We ran PBEsol on Al3Ga2P2As3 [Cm, #8] and found that its mean distance between the aluminum site and the 4 closest atoms is 2.419 Å. When sodium aluminum arsenide (NaAlAs) [C2/m, #12] is calculated with r2SCAN, the mean distance between the aluminum site and the 4 closest atoms is 2.567 Å.